Simulation summary

| Formula | Symmetry | Case | Method | Remark | Result |
|---|---|---|---|---|---|
| bare Ag(111) | - | ordered monolayer of the amine C18H39N (R-NH2 → RNH2*, R = octadecyl), 3.97 molecules per nm², 2 per cell | rev-vdW-DF2 | this kind of calculation missed its lab check; such changes were mostly too negative; not every molecule is bonded to the surface | overlayer-induced change in work function ΔW -1.56 eV |
| held-flat layered hexagonal AlN with O on the anion sublattice (6.25% of sites) and compensating vacancies on the cation sublattice (2.08% of sites) | - | clamped to the wurtzite phase's (0001) plane at +1% biaxial strain, Al47N45O3 cell | r2SCAN | not checked against measurements | a-axis lattice constant 3.139 Å; lattice parameter c 4.339 Å |
| ruthenium | P63/mmc | iridium substitutional | optB86b-vdW on r2SCAN geometries | not checked against measurements | heat of solution of Ir from bulk iridium -0.25 eV |
| alpha-quartz silica | - | hafnium incorporated on the silicon sublattice complexed with aluminum incorporated on the silicon sublattice, charge 0, spin 1/2, about C1 symmetry, nucleus: Hf with 4 O at 1.90 to 2.01 Å, part of the defect, 2.01 Å from the atom with the most spin | DD-PBE0 on HSE06 geometries | HSE06, which gave the structure, may spread the hole too far | Voronoi spin population of the atom -0.003 electrons |